Computed values

compound & case & functional & remark & V 2p3/2 core ionization energy (vacuum-level reference, calibrated using one measured peak) [eV] \\
\hline
gaseous triisopropoxooxovanadium (VO(OiPr)3) & V atom (bonded to 4 O), free gas-phase molecule & r2SCAN ΔSCF on r2SCAN+rVV10 geometries & its lab check passed, but lacked some of these elements; its calibration, in a metal, may not carry over; less sure for a transition metal in a compound & 522.33 \\